Computed values

* (131) monoclinic Hf5NbN6 surface (C2/m): GGA-PBEsol work function 2.4 eV